## gaseous TiFCl, name: chlorofluorotitanium
ωB97X-D3(BJ) results
harmonic wavenumber (mode 1 of 3 in ascending order): 80 cm-1
harmonic wavenumber (mode 2 of 3 in ascending order): 406 cm-1
harmonic wavenumber (mode 3 of 3 in ascending order): 684 cm-1